Calculated properties

When a surface Al atom (bonded to 3 O, and to Cl of the adsorbate; 0.4 Å above the adsorbate-free surface's top heavy atom) beside reacted BCl3 (split into BCl2 (on Al and O) and Cl (on Al)) on bare α-Al2O3(0001) (coverage 0.73 per nm²) is calculated with HSE06 ΔSCF on r2SCAN+rVV10 geometries (remark: its lab check passed, but had no case like this; its calibration, in a metal, may not carry over; other products may be lower), the core-level Al 2p3/2 binding energy (from the vacuum level of the adsorbate-free surface, calibrated to one measured line) is 79.41 eV.